{"formula": "CdGa2Te2Se2", "sg": "#5", "xc": "HSE06 hybrid DFT", "enthalpy of formation [eV per atom]": -0.61}
{"formula": "MgZnGa4O8", "sg": "#160", "xc": "DFT (PBEsol)", "enthalpy of formation [eV per atom]": -2.02}
{"formula": "Ga3AlAs2Sb2", "sg": "#156", "xc": "r2SCAN meta-GGA", "enthalpy of formation [eV per atom]": -0.34}
{"formula": "CaZrSb", "sg": "#129", "xc": "r2SCAN meta-GGA", "enthalpy of formation [eV per atom]": -0.93}
{"formula": "Mg3Pd4Al2", "sg": "#164", "xc": "HSE06 hybrid DFT", "remark": "doubtful: it includes the strain energy of another functional's geometry", "enthalpy of formation [eV per atom]": -0.86}
{"formula": "SrMgGa3", "sg": "#119", "xc": "HSE06 hybrid DFT", "enthalpy of formation [eV per atom]": -0.42}
{"formula": "Ag2ZnPbTe4", "sg": "#82", "xc": "HSE06 hybrid DFT", "enthalpy of formation [eV per atom]": -0.27}
{"formula": "Sr2BeSb2", "sg": "Cmc21", "xc": "r2SCAN meta-GGA", "enthalpy of formation [eV per atom]": -0.87}
{"formula": "Hf3ZrNb2N6", "sg": "#187", "xc": "MS-PBEl", "enthalpy of formation [eV per atom]": -1.43}
{"formula": "Sc2O2BrI", "sg": "#99", "xc": "r2SCAN+D3(BJ)", "enthalpy of formation [eV per atom]": -3.03}
{"formula": "Mg3Y3IrSi2", "sg": "#189", "xc": "DFT (PBEsol)", "enthalpy of formation [eV per atom]": -0.66}
{"formula": "CsKRbLaI6", "sg": "#146", "xc": "mBEEF", "enthalpy of formation [eV per atom]": -1.84}
{"formula": "Ni4AgSb", "sg": "#12", "xc": "SOGGA11", "enthalpy of formation [eV per atom]": -0.02}
{"formula": "CaLaNi", "sg": "I4mm", "xc": "DFT (PBEsol)", "enthalpy of formation [eV per atom]": -0.09}
{"formula": "TiCo4Ag3", "sg": "#139", "xc": "DFT (PBEsol)", "remark": "doubtful", "enthalpy of formation [eV per atom]": 0.26}
{"formula": "TaNbWSi6", "sg": "#3", "xc": "HSE06 hybrid DFT", "enthalpy of formation [eV per atom]": -0.48}
{"formula": "Ni2PtPd", "sg": "#123", "xc": "SevenNet-0 (machine-learned potential)", "enthalpy of formation [eV per atom]": -0.04}
{"formula": "Y2Sc2AlN5", "sg": "#160", "xc": "DFT-LDA", "remark": "doubtful: it includes the strain energy of another functional's geometry", "enthalpy of formation [eV per atom]": -2.19}
{"formula": "Cd7STe6", "sg": "R-3m", "xc": "PET-OMAD-S (machine-learned potential)", "enthalpy of formation [eV per atom]": -0.28}
{"formula": "Zr6IrPd", "sg": "I4/mmm", "xc": "DFT (PBEsol)", "enthalpy of formation [eV per atom]": -0.42}
{"formula": "ZnSnBi2", "sg": "#160", "xc": "r2SCAN meta-GGA", "enthalpy of formation [eV per atom]": 0.06}
{"formula": "Pd2NiSi6", "sg": "#164", "xc": "rSCAN", "enthalpy of formation [eV per atom]": -0.17}
{"formula": "PdPt3S4", "sg": "#12", "xc": "optB88-vdW", "remark": "doubtful: it includes the strain energy of another functional's geometry", "enthalpy of formation [eV per atom]": -0.19}
{"formula": "Cd4STe3", "sg": "I-42m", "xc": "r2SCAN meta-GGA", "enthalpy of formation [eV per atom]": -0.61}